The N-Zn pair (N(O)–Zn(Al)) in α-Al2O3 (R-3c, no. 167) (charge 0, spin 1, about C1 symmetry, nucleus: O with 4 Al at 1.86 to 1.99 Å, 2.61 Å from the atom with the most spin) was studied in DD-PBE0 on HSE06 geometries, where its isotropic ¹⁷O hyperfine coupling a equals -6.14 MHz, its axial ¹⁷O hyperfine coupling b (A∥ = a + 2b) equals -4.18 MHz, its quadrupole coupling eQVzz/h of ¹⁷O equals 2.08 MHz and its net spin on the atom (in its Voronoi cell) equals 0.042 electrons.

Within HSE06, the N-Li pair (N(O)–Li(i)) in monoclinic HfO2 (charge +1, spin 1/2, on the O site with 3 Hf at a mean 2.08 Å, about C1 symmetry, nucleus: O with 3 Hf at 2.03 to 2.16 Å, 2.86 Å from the atom with the most spin) (remark: this charge is never the stable one) is found to have an isotropic ¹⁷O hyperfine coupling a of -7.99 MHz, an axial ¹⁷O hyperfine coupling b (A∥ = a + 2b) of -3.88 MHz, a quadrupole coupling eQVzz/h of ¹⁷O of 0.88 MHz, a field-gradient asymmetry η of 0.82, a net spin on the atom (in its Voronoi cell) of 0.022 electrons and a net s spin on the atom (in its PAW sphere) of 0.001 electrons.

Within PBEsol on HSE06 geometries, Pb on Zr's site in monoclinic ZrO2 (P21/c) (charge -1, spin 1/2, about C1 symmetry, nucleus: O with 2 Zr at 2.00 to 2.10 Å and 1 Pb at 2.19 Å, 2.19 Å from the atom with the most spin) (remark: this charge is never the stable one) is found to have an isotropic ¹⁷O hyperfine coupling a of -50.0 MHz, an axial ¹⁷O hyperfine coupling b (A∥ = a + 2b) of -13.5 MHz, a quadrupole coupling eQVzz/h of ¹⁷O of -2.68 MHz and a net spin on the atom (in its Voronoi cell) of 0.089 electrons.